[GGA-PBE] TiTaCN [R3m, rhombohedral]: N(E) within ~0.2 eV of E_F = 0.326 states/eV per atom, average electron speed at the Fermi level = 6.870 10⁵ m/s